| compound | symmetry | system | theory | remark | DOS near EF (about ±0.2 eV) [states/eV per atom] |
|---|---|---|---|---|---|
| TaW2Mo8 | C2/m | (110) surface plane, 12.4 Å slab | r²SCAN | - | 0.684 |
| AgAl3 | Pmmn | (100) surface plane, 7.3 Å slab | vdW-DF-cx | doubtful | 0.252 |
| HfZr2Zn3 | P4/mmm | (110) surface, 7.0 Å film | HSE06 | - | 0.735 |